Computed values

## (11-20)-oriented WC-type NbN surface, 10.4 Å slab
DFT (PBE) results
average nearest-neighbour interatomic distance: 2.167 angstrom
film thickness measured between the outermost atomic centers: 8.675 angstrom
shortest interatomic distance d_min: 2.055 angstrom